Computed values

compound  space group  method  result
AsP3  R3m  r²SCAN+rVV10  mean atomic volume 23.0 Å3/atom
TlHgPuCl6  P-31c  r²SCAN+U  μ0M 0.20 T
C11H21NO7  P21  r²SCAN+rVV10  effective mass of electrons 13.00 m_0
(NH4)2Co[B6O7(OH)6]2·4H2O  P-1  r²SCAN+U+rVV10 shifted to the HSE06 gap  static refractive index n(0) 1.53; electronic dielectric constant 2.35; refractive index n (λ = 589 nm) 1.54; optical anisotropy Δn in the long-wavelength limit 0.058; refractive-index anisotropy at 589 nm 0.059; constringence 86